Calculated properties

Pb₄SiGe₃ (Pmm2, #25) | DFT-r2SCAN | density ρ 7.370 g cm⁻³ | avg. NN distance r_NN 2.694 angstrom | unit-cell parameter a 3.818 angstrom | lattice parameter b 3.973 angstrom | Pb-site bond length averaged over the 4 nearest neighbours 3.140 angstrom
NaLi2LaP2 (P-3m1) | DFT-PBEsol (remark: doubtful) | static ε_r 26.3
AgAl₄ (I4/m, #87) | SevenNet-0 (machine-learned potential) | cell volume per atom 16.8 Å³ per atom
Zr₂SSe₂Te (Pm, #6), +1.6% strain applied along the [001] axis | BEEF-vdW | electronic density of states near the Fermi level (within about 0.2 eV) 0.106 states/eV per atom | energy relative to the unstrained structure 1.855 meV atom⁻¹ | uniaxial normal stress (compression negative) 1.325 GPa
HfPtPd₂ (P4/mmm, #123) | DFT-r2SCAN | unit-cell parameter a 3.970 angstrom | c-axis length 4.029 angstrom | density ρ 15.34 g cm⁻³ | avg. NN distance r_NN 2.807 angstrom
Sr₂Pd₃ (Immm, #71) | DFT-PBEsol | electronic density of states near the Fermi level (within about 0.2 eV) 0.363 states/eV per atom | G_VRH 27.18 GPa | Hill Young's modulus E_H 72.26 GPa | intraband plasma frequency ω_p (isotropic average) 3.132 eV | ρ_0λ averaged over transport directions 26.93 10⁻¹⁶ Ω m² | ν_H 0.329
Zr₂S₂SeTe (P3m1, #156) | DFT (LDA) | electronic density of states near the Fermi level (within about 0.2 eV) 0.280 states/eV per atom
TaMoW₂ (P2/m, #10) | SG4 | ΔE_f -0.08 eV/atom